At the HSE06 level, substitutional B on the O site (B_{O}) in HfZrO₄ (space group P1̄) (at the 2i position of the ordered alloy, a site surrounded by 1 Hf, 2 Zr and 1 O atoms at 2.20 Å on average) shows a shortest B–O separation, defect charge +5 of 1.46 Å, a distance of the B atom from the lattice site, charge +5 of 2.04 Å, a shortest B–O separation, defect charge +3 of 1.49 Å, a distance of the B atom from the lattice site, charge +3 of 1.40 Å, a shortest B–O separation, defect charge +1 of 1.52 Å and a distance of the B atom from the lattice site, charge +1 of 1.38 Å.
At the scalar-relativistic r2SCAN level, the isolated neutral N–Rh diatomic system (lowest state found, a positive value means Rh is the positive end of the dipole) shows a dipole moment μ at an interatomic distance of 0.45 Å of 1.36 D, a dipole moment μ at an interatomic distance of 0.5 Å of -2.62 D, a dipole moment μ at an interatomic distance of 0.6 Å of -2.39 D, a dipole moment μ at an interatomic distance of 0.7 Å of -5.21 D, a dipole moment μ at an interatomic distance of 0.8 Å of -4.94 D and a dipole moment μ at an interatomic distance of 0.9 Å of -4.40 D.
At the HSE06-D3(BJ)//r2SCAN+rVV10 level, the etch step (*O)3SiF + PF5(g) → (*O)2SiF2 + *OPF4 (PF5 breaking the Si-O back bond) on SiO₂ (amorphous, OH surface density 4.1/nm²) (reacting Si: initial d(Si-F) = 1.56 Å, d(Si-O) = 1.61, 1.62, 1.63 Å, 1.61 Å bond broken, 1.45 nm² supercell) (remark: r2SCAN+rVV10 missed its lab check on barriers; one patch of a glass that a learned potential made; one site of one small amorphous model; the surface is metastable, as it has a lower form) shows an energy barrier from the adsorbed reactants to the transition state of 1.39 eV, an E(TS) − E(separated reactants) of 0.69 eV, an energy barrier for the reverse reaction of 0.78 eV and an overall energy barrier (largest rise from any state to a later one) of 1.39 eV.
According to B2GP-PLYP-D3(BJ)//ωB97X-D3(BJ), the reaction SnCl₂(CO)(g) + e⁻ → SnCl₂⁻(g) + CO⁺(g) + e⁻ (remark: not checked against measurements) has a thermochemical threshold Eth(0 K) of 12.67 eV.
According to scalar-relativistic MP2, the isolated neutral Fe–Zr diatomic system (collision: head-on, energy: CM frame, electronic state: lowest found) (remark: not checked against measurements) has a r_min(E = 100 eV) of 0.982 Å, a r_min(E = 300 eV) of 0.793 Å, a r_min(E = 1000 eV) of 0.590 Å and a r_min(E = 3000 eV) of 0.4101 Å.
According to RPBE//rev-vdW-DF2, the reaction Ta(CH3)* + H* → Ta* + CH4* on N-terminated ε-TaN(10-11) (remark: the saddle is only one stage's, and another may be higher; DFT didn't follow the whole path) has an activation barrier with respect to the separately adsorbed reactants of 1.44 eV.
At the transition-state theory on rev-vdW-DF2//r2SCAN+rVV10 level, the reaction HfI4 → HfI3* + I* on hydroxylated m-ZrO₂(1̄11) with 4.5 × 10¹⁴ bridging OH/cm² (A = 1.33 nm², P = 10 Pa) (remark: this method missed its lab check on sticking probabilities) shows a log10 of the backward rate constant (s⁻¹) at 250 °C of 8.6.
At the rev-vdW-DF2 level, Rh(cyclo[CCHCHCHCH])(CO)₂ on Rh(111) (remark: a ligand is bound by another atom than usual) shows a shortest bond from adsorbate Rh to surface Rh of 2.59 Å, a closest C(ads)–Rh(surf) contact of 1.95 Å, a maximum Rh-C bond length within the adsorbate of 2.01 Å, a longest carbon-carbon bond length in the adsorbate of 1.49 Å, an intramolecular Rh–O bond length of the adsorbed species of 2.29 Å and a maximum C-O bond length within the adsorbate of 1.23 Å.
According to PBEsol (partly with r2SCAN force constants) + T-matrix and Boltzmann transport, substitutional Zn on the Ga site (Zn_{Ga}) in zinc-blende GaP (defect charge -1, conc. 1E20 cm-3, temp. 300 K, relaxation-time approx., w/o free-carrier scattering) (remark: the same calculation in r2SCAN missed its lab check on dopants that give free carriers; the defect's scattering is probably a little low) has a cut-off frequency below which phonon modes account for 50% of the lattice heat conduction of 1.9 THz and a phonon mean free path at 50% cumulative thermal conductivity of 730 nm.
At the r2SCAN+rVV10//rev-vdW-DF2 level, *SiH₃F → *SiH₃ + *F over Ir(211) (remark: the same calculation in rev-vdW-DF2 missed its lab check; the path may rise further; it probably has a faster way to split; only an estimate, as no saddle converged; a reactant or product has no intact minimum; further bonds break past the saddle) shows an activation energy from the adsorbed reactant of 0.11 eV and an apparent activation energy relative to the gas-phase reactant of -0.35 eV.
According to RPBE//rev-vdW-DF2, the reaction MoCp(CO)2(NO)* → Mo(cyclo[CCHCHCHCH])(CO)2(NO)* + H* on Mo(110) (remark: it probably has a faster way to split) has an activation energy from the adsorbed reactant of 2.31 eV and an apparent activation energy relative to the gas-phase reactant of -1.19 eV.
According to r2SCAN+rVV10, tetragonal (P42/nmc) Hf0.5Zr0.5O2 with Eu on 18.8% of the cation sites and compensating vacancies on 4.69% of the O sites (stress-free, one quasi-random Hf13Zr13Eu6O61 cell) (remark: the tetragonal cell is distorted, and is tetragonal only on average; nearer to cubic than to tetragonal) has a mass density ρ of 8.176 g cm⁻³ and an ω_eff of the polar phonons of 247 cm⁻¹.
At the RPBE//r2SCAN+rVV10 level, the reaction Si3H8(g) → Si2H5* + SiH3* (dissociative adsorption) at two neighbouring atoms of a step's edge (bare Si and bare Si) on H-covered Si(001)-(2×1) with unrebonded SB step edges, apart from the reacting sites (4.73 nm² simulation cell) (remark: not checked against measurements) shows an adsorption energy prior to reaction, negative for binding of 0.50 eV and a reaction energy relative to the separated reactants of -1.34 eV.
At the HSE06 level, an O vacancy near the interface of SiO₂ on Si₃N₄ (4.1 Å from interface 2 in a-SiO₂, coordinated by 2 Si) (remark: one site in one model; a metastable level; this method missed its lab check) shows a trap energy ET − EV for the +1/0 transition, with respect to the a-Si₃N₄ valence band of 1.98 eV, a CTL (+1/0) depth below the a-Si₃N₄ CBM of 2.47 eV, a trap energy ET − EV for the +1/0 transition, with respect to the a-SiO₂ valence band of 4.33 eV and a CTL (+1/0) depth below the a-SiO₂ CBM of 3.14 eV.
According to PBE0-D3(BJ)//ωB97X-D3(BJ), the gas-phase DEA pathway of BCl₃(AsH₃) with BCl₃⁻ as the ionic fragment and AsH₃ as the neutral fragment (remark: not checked against measurements) has a thermochemical threshold Eth(0 K) of -0.53 eV.
At the rev-vdW-DF2 level, Al(CH3CH(CH2)CH3)I2 adsorbed on Al-terminated θ-CuAl2(001) (remark: this method missed its lab check on binding energies) shows an adsorption free energy in the harmonic approximation at 200 °C and 10 Pa of -0.67 eV, an adsorption free energy in the harmonic approximation at 300 °C and 10 Pa of -0.39 eV and an adsorption free energy in the harmonic approximation at 400 °C and 10 Pa of -0.10 eV.
At the rev-vdW-DF2//r2SCAN+rVV10 level, the reaction [C2H3O2]* + Mo(NMe2)4 → NMe2* + [C2H3O2]Mo(NMe2)3 (Mo(NMe2)4 = tetrakis(dimethylamido)molybdenum) at a full inhibitor layer of acetic acid (bound by AcOH + NH2* → C2H3O2* + NH3; 4.3 per nm²), less one molecule per cell, on a-Si₃N₄ with 4.3 NH₂/nm² and 4.3 NH/nm² (1.16 nm² periodic slab model) (remark: not checked against measurements; an unconfirmed saddle; its edge-sharing tetrahedra may be unusually reactive; one patch of a glass that a learned potential made; the slab has a lower form) shows an apparent barrier (transition state vs. separated reactants) of 1.67 eV and an Ea from the adsorbed state of 2.34 eV.
At the PBE0-D3(BJ)//ωB97X-D3(BJ) level, the EI fragmentation of gaseous Mo(OH) to Mo⁺ (Mo(OH) + e⁻ → Mo⁺ + OH + 2e⁻) (remark: not checked against measurements) shows a thermochemical threshold Eth(0 K) of 10.67 eV.
According to DD-PBE0, interstitial O in non-crystalline In-Zn oxide of metal ratio In:Zn = 1:1 (site hosting a peroxide anion at net defect charge 0, cation–O distances 1.96 Å (Zn) and 2.13 Å (In) for one atom, 1.92 Å (Zn) and 2.35 Å (In) for the other, electron chemical potential at the CBM, ½O₂ reference state) (remark: a learned potential made the glass; not checked against measurements, and a related check on crystals missed; one site in one model) has a defect formation energy, q = 0 of 0.87 eV and a defect formation energy, q = -2 of -1.12 eV.
At the HSE06 ΔSCF level, the mean line of the regular O atoms inside the orthorhombic Hf0.5Zr0.5O2 in a stack of orthorhombic Hf₀.₅Zr₀.₅O₂(100)/amorphous SiO₂ stack (remark: one small model of the interface; the alloy is an ordered stand-in) shows a core-level O 1s binding energy (from the valence band maximum of orthorhombic Hf0.5Zr0.5O2, calibrated to one measured line) of 527.29 eV.
According to ωB97M-V//r2SCAN+rVV10, the reaction MgCl2(PMe3)2* + 2 H* (on O) → Mg vacancy holding 2 H + MgCl2(PMe3)2(g) at a top Mg atom (originally bonded to 5 O) on bare MgO(100) surface (in-plane supercell area: 1.41 nm2) (remark: not checked against measurements; a state may be metastable) has an etch product desorption energy of 2.89 eV.
At the r²SCAN level, the asymmetric 35° (7 9̄ 2 13)/(5̄ 1̄ 6 17) grain boundary in hcp Ru (remark: not checked against measurements) shows an excess energy of the grain boundary per unit area of 2.19 J m-2.
According to RPBE//r2SCAN+rVV10, a neutral Al atom on Si's site in Cl-covered Si(001)-2×1 (2.36 nm² cell) (remark: r2SCAN+rVV10 missed its lab check) has a segregation energy from the ninth to the sixth atomic layer, negative if favourable of -0.03 eV and a segregation energy from the ninth atomic layer to the top atomic layer, with that site's Cl gone to the gas as ½ Cl2 (negative if favourable) of 1.12 eV.
According to HSE06 on r2SCAN geometries, interstitial Sc in a-SiCN:H with 39 at.% H (charge 0 e, most stable site in each amorphous cell, cell-averaged) (remark: not checked against measurements; the glass is a bond-switching model) has an E_sol (ref. free Sc atom) of -3.60 eV.